First-principles data

According to r2SCAN with a full core hole, an O atom (neighbours Ga at 1.82 Å (which has 4 O), Zn at 1.94 Å (4 O), In at 2.04 Å (4 O)) in low-density a-InGaZnO4 (ρ = 4.75 g/cm³) (quenched structure 2, no defects, broadening of 1 eV, energy axis shifted so the ZnO peak matches experiment) (remark: such values missed their lab check; a learned potential made the glass) has an onset of the O K-edge absorption (where the cross-section reaches 0.25 Mb) of 531.66 eV, a centroid of the O K-edge absorption (over 528 to 548 eV) of 538.62 eV, a peak energy of the O K-edge absorption (1st of 2 peaks) of 537.5 eV and a peak energy of the O K-edge absorption (2nd of 2 peaks) of 542.2 eV.